Calculated properties

We ran DFT-HSE06 on Ba2ZnO2I2 in C2/m, #12 (on the lattice of Sr2ZnO2I2) and found that its computed bandgap energy is 4.86 eV.

We ran SevenNet-l3i5 (machine-learned potential) on PbGe3 in I-42d, #122 and found that its volume per atom is 28.3 Å³/atom.

We ran PET-OMAD-S (machine-learned potential) on BaCdAgGe2 in I-4m2, #119 and found that its elastic stiffness coefficient c44 is 42.39 GPa, its ν_VRH is 0.265, its speed of sound (longitudinal, polycrystalline) is 3.717 km s⁻¹, its transverse sound velocity vt of the polycrystalline aggregate is 2.101 km s⁻¹ and its elastic Debye temperature θD is 244.5 K.

When MgGa2Se2Te2 in C2, #5 (+1% biaxial strain in the (100) plane) is calculated with MACE-MPA-0 (machine-learned potential), the volume per atom is 30.2 Å³/atom.

We ran DFT-r2SCAN on La2Br4ICl in Amm2, #38 (at 1 GPa) and found that its volume per atom is 31.4 Å³/atom.

We ran rigid-ion Morse (force field) on BaSrZn4O6 in C2/m, #12 and found that its transverse sound velocity vt of the polycrystalline aggregate is 2.949 km s⁻¹ and its elastic Debye temperature θD is 422.1 K.

When K2CaSn2S4 in C2/m, #12 (+3.6% biaxial strain in the (100) plane) is calculated with DFT-PBEsol (remark: without LO-TO splitting), the highest-frequency Γ mode without LO–TO splitting is 310 cm⁻¹.

When In4PAsSb2 in Pmm2, #25 (+1% biaxial strain in the (001) plane) is calculated with DFT-HSE06, the computed bandgap energy is 0.35 eV.